* Nb3Si2 (P4/mbm), (201)-oriented surface: r²SCAN workfunction 4.46 eV
* WCo (P63/mmc), (11-22) surface, no spin: PBEsol workfunction 4.75 eV
* BaCdSb2 (Pnma), (410)-oriented surface: r2SCAN+rVV10 workfunction 3.74 eV
* LaGeSb (Cmcm), (010)-oriented surface: r²SCAN workfunction 4.72 eV
* YAg4Al2 (I4/mmm), (101)-oriented surface: r²SCAN workfunction 4.53 eV
* TaW8 (I4/mmm), (211)-oriented surface: r2SCAN+rVV10 workfunction 4.52 eV
* ScNiRu (Imma), (103) surface, no spin: r²SCAN workfunction 4.15 eV
* Th (Fm-3m), (110)-oriented surface: r²SCAN workfunction 3.08 eV [measured: Th (Fm-3m): work function 3.49 eV]
* PuPd8 (I4/mmm), (110)-oriented surface: r²SCAN workfunction 4.82 eV
* HfNi4Au (F-43m), (110)-oriented surface, nonmagnetic calculation: PBEsol workfunction 4.44 eV
* Ca7Ga3N2 (Cmmm), (100)-oriented surface: PBEsol workfunction 2.78 eV
* TbTa2Os2 (I4/mmm), (103)-oriented surface: PBEsol workfunction 3.75 eV